DFT results

Formula  Symmetry  System  Theory  Remark  Result
bcc Mo Σ5 (210)[001] symmetrical tilt grain boundary with Mn impurity  -  one solute atom per 0.89 nm²  PBEsol  the same calculation in r2SCAN missed its lab check  segregation energy from a substitutional site in bulk Mo (negative if bound) (most stable site) -0.88 eV
the reaction MoO2Br2* + H* → MoO2Br* + HBr* on Mo/N-terminated β-Mo2N(001)  -  -  r2SCAN+rVV10//rev-vdW-DF2  this method puts whole depositions too far uphill  reaction energy (each species adsorbed separately) 2.50 eV
AlCl3 on α-cristobalite SiO2(101) with 4.9 single silanols per nm²  -  molecular adsorption, coverage 0.61 nm⁻²  RPA+rSE@PBEsol//r2SCAN+rVV10  not checked against measurements; counts from the monomer, though the vapour can be largely dimers  adsorption energy (negative if bound) -1.61 eV
NiSi(010) (clean surface, Pnma indexing, b = shortest axis)  -  C atom (in CH3; bonded to 3 H, and to Si of the surface) of reacted AlMeCl2 (split into AlCl2 (on Ni and Si) and CH3 (on Si)), coverage 0.89 per nm²  r2SCAN on r2SCAN+rVV10 geometries  the thin slab distorts; the surface is metastable, as it has a lower form; other products may be lower  Bader charge of C (ground state) -0.75 e; Bader charge of C (with the core hole, counting its charge) -1.38 e; adsorbate's gain of Bader electrons with the core hole (which overstates the charge transfer) 0.44
AlNi  Pm$\bar{3}$m  vacancy-mediated migration of Pt, on Ni's site, paired with a vacancy of Ni  RPBE on r2SCAN geometries  the same calculation in r2SCAN missed its lab check  activation energy of diffusion at a fixed vacancy concentration 2.53 eV
surface dissociation step CHC* + * → C2* + H* on Al/Co-terminated CoAl(110)  -  -  rev-vdW-DF2  -  C-H distance in the transition state (breaking bond) 1.62 Å; magnitude of the transition state's imaginary frequency (rigid slab) 821 cm-1; net Bader charge on the adsorbate in the transition state -1.61 e; zero-point correction to the forward barrier -0.14 eV
reaction Ti(CH3CH(CH3)O)3(NH2)* → Ti(CH3CH(CH3)O)3* + NH2* on N/Ti-terminated TiN(100)  -  -  harmonic transition-state theory on RPBE//rev-vdW-DF2  -  log10 of the forward rate constant in s⁻¹ (200 °C) -0.2; log10 of the forward rate constant in s⁻¹ (300 °C) 2.3; log10 of the forward rate constant in s⁻¹ (400 °C) 4.1; log10 of the backward rate constant in s⁻¹ (300 °C, per site at unit coverages) 5.9
gas-phase dissociative ionization e⁻ + MoCl4(OiPr) → MoCl3(OiPr) + Cl⁺ + 2 e⁻  -  -  ωB97M-V//ωB97X-D3(BJ)  not checked against measurements  thermochemical threshold energy at 0 K 15.27 eV
atomic Si adsorbed on Si/Ti-terminated Ti$_{5}$Si$_{3}$(0001)  -  1.44 nm² cell  RPBE//rev-vdW-DF2  not checked against measurements; lies above a mixture of thinner and denser layers in rev-vdW-DF2; its magnetic state may differ from rev-vdW-DF2's; the program warned about an electronic state  mean formation energy per adsorbate (8.3 per nm², against SiH4(g) and H2(g)) -0.06 eV; mean formation energy per adsorbate (10.4 per nm², against SiH4(g) and H2(g)) -0.05 eV; mean formation energy per adsorbate (12.5 per nm², against SiH4(g) and H2(g)) -0.03 eV
Al$_{3}$Nb  I4/mmm  H$_\text{i}$, most stable site, H next to 1 Nb and 4 Al, H taken from H2 gas  PBEsol on rescaled r2SCAN geometries  not checked against measurements  solution energy (without zero-point energy) 0.33 eV; solution energy (with zero-point energy from r2SCAN) 0.38 eV
O vacancy with added 2 F near the interface of amorphous HfO2 on monolayer WSe2  -  2.0 Å into the amorphous HfO2 from interface 1  HSE06+D3(BJ)  one site in one model; shallow levels aren't counted  stable charge across the gap of monolayer WSe2 0.00 e
one NH3 molecule on free-standing monolayer h-BN with a triangular nine-atom hole (six B and three N) whose 9 rim atoms each carry one H  -  -  r2SCAN+rVV10  r2SCAN+rVV10 missed its lab check on the few such cases measured; only a gas that has settled in a well meets a barrier  energy relative to the free gas (at the transition state for passing through) -0.234 eV
H adatom on clean Ru(10$\bar{1}$0)  -  coverage 1.09 per nm²  r2SCAN+rVV10  -  deformation energy of the surface 0.02 eV; interaction energy of the deformed adsorbate and surface -3.00 eV; nonlocal dispersion term of the adsorption energy -0.04 eV; zero-point energy change on adsorption 0.15 eV; highest harmonic wavenumber of the adsorbate 1229 cm-1
amorphous In-Ga-Zn oxide (In:Ga:Zn = 4:1:1)  -  O atom (bonded to 1 In, 1 Ga and 2 Zn; 3.49 Å from the defect) at interstitial H (charge -1; as H on metal; nearest metals Zn at 1.7 Å, In at 2.3 Å, In at 2.4 Å, In at 2.5 Å and In at 3.0 Å)  LAK on r2SCAN geometries  such values missed their lab check; a learned potential made the glass; usually not the lowest form at this charge; includes a lasting rearrangement of the glass  quadrupole coupling C_Q of ¹⁷O 1.50 MHz
unsupported (111) nanosheet comprising 5 cationic layers of orthorhombic Pca21-ZrO$_{2}$  -  polar axis c, with 1 × (NH2⁻ added on the positive face and H⁺ added on the negative face) per 46 Å² cell  r2SCAN+rVV10  not checked against measurements; sensitive to the arrangement of H  vacuum level at the polarization's positive face minus that at its negative face 0.05 eV; change in ionisation energy from the bare film (from the bulk band edge, mean of both faces) -0.94 eV
Mg,O-codoped wurtzite Al$_{0.75}$Sc$_{0.25}$N with 4.17% of the cation sites occupied by Mg and 4.17% of the anion sites by O  -  stress-free, one quasi-random Al34Sc12Mg2N46O2 cell  HSE06  not checked against measurements  lattice constant a 3.228 Å; lattice constant c 5.003 Å
ordered Hf$_{0.5}$Zr$_{0.5}$O$_{2}$  Cmmm  B$_\text{Zr}$  r2SCAN with HSE06 band edges  this method missed its lab check  highest stable charge 3 e; lowest stable charge -1 e
In-Ga-Zn oxide (amorphous, 2:1:2 metal atomic ratio)  -  O atom (bonded to 2 In and 2 Zn; 2.94 Å from the defect) at an O vacancy holding one H (charge -1; as H on metal; the missing O was bonded to 3 In and 1 Ga; nearest metals Ga at 1.6 Å, In at 2.2 Å, In at 2.4 Å, In at 2.5 Å and Ga at 3.4 Å)  r2SCAN  such values missed their lab check; a learned potential made the glass; the structure isn't a minimum in HSE06; it may ionize in a larger cell; metals trap two of the electrons, and in HSE06 such forms are almost never as stable as charge +1  quadrupole coupling C_Q of ¹⁷O -1.83 MHz; field-gradient asymmetry η 0.69
ordered Ge$_{0.25}$Si$_{0.75}$  P$\bar{4}$m2  Pt$_\text{Ge}$, an ordered alloy, in the growth that favours it most, with chemical potentials relative to the elements of -1.38 eV for Pt and 0 eV for Ge  r2SCAN with HSE06 band edges  not checked against measurements  formation energy with Fermi level at valence band top (charge +2) 1.33 eV; formation energy with Fermi level at valence band top (charge +1) 1.30 eV; formation energy with Fermi level at valence band top (charge 0) 1.55 eV; formation energy with Fermi level at valence band top (charge -1) 2.43 eV; formation energy with Fermi level in mid gap 1.55 eV
third transition state in the aqueous cleavage of the Si-O bond of SiF3-OSiH3 (a cluster model of SiO2) by water (helped by H2PO4⁻)  -  3 further explicit waters, etchant at 1 mol/L, associative path; at this point: H transfer  B3LYP-D4/C-PCM  -  Si-O distance (bond to the leaving group) 1.856 Å; magnitude of the imaginary frequency 302 cm-1
Ta(NMe2)5 adsorbed on a free monolayer of WSe2  -  coverage 0.66 per nm², intact  ωB97M-V//r2SCAN+rVV10  not checked against measurements  adsorption energy (negative if bound) -0.97 eV
non-crystalline Si$_{3}$N$_{4}$ functionalized with NH$_{2}$ at 4.3 groups/nm² and NH at 4.3 groups/nm²  -  C atom (bonded to H, O and C, and to N of the surface) of intact adsorbed MeCHO, coverage 0.86 per nm²  r2SCAN+rVV10  one small patch, and a learned potential made the glass; the surface is metastable, as it has a lower form; at best metastable, as a reacted form is lower  bond length C-H 1.09 Å; bond length C-O 1.39 Å; bond length C-C 1.51 Å; bond length C-N (to the surface) 1.53 Å; height above the adsorbate-free surface's top heavy atom 0.0 Å
single Ar atom interacting with a perfect free-standing monolayer of 1H-MoSe$_{2}$  -  -  rev-vdW-DF2 on r2SCAN+rVV10 geometries  r2SCAN+rVV10 missed its lab check on the few such cases measured; partly strain, at r2SCAN+rVV10's lattice constant  energy relative to the free gas (at the transition state for passing through) 10.48 eV; barrier to pass through the sheet from its physisorption well 10.57 eV
OH-terminated amorphous HfO$_{2}$ (6.7 OH nm⁻²)  -  surface Hf atom (bonded to 6 O, and to N of the adsorbate; 3.2 Å below the adsorbate-free surface's top heavy atom) beside intact adsorbed imidazole, coverage 0.84 per nm²  r2SCAN+rVV10  one small patch, and a learned potential made the glass  shortest bond length Hf-O 2.02 Å; longest bond length Hf-O 2.30 Å; bond length Hf-N (to the adsorbate) 2.45 Å